crystal	system	method	remark	Bader charge of the reacting F at the TS [e]	Bader charge of the reacting Hf at the TS [e]	Bader charge of the reacting Al at the TS [e]	Bader charge of the reacting C at the TS [e]
amorphous form of HfF4	ligand transfer F* + Al(C2H5)3 → C2H5* + AlF(C2H5)2, which hands C2H5 to a top Hf atom (originally bonded to 6 F), 1.39 nm² cell	r2SCAN+rVV10	one site of one small amorphous model	-0.85	2.78	2.39	-0.52